Calculated properties

With GGA-PBEsol, we obtain for the (11-20) surface of Ni3N (P6322) (9.1 Å film) a γ_surf of 2.1 J/m2.
Calculations on the (100) surface plane of Ni2PdCoFe4 (I4mm) (7.2 Å film) with r2SCAN meta-GGA yield a γ_surf of 2.3 J/m2.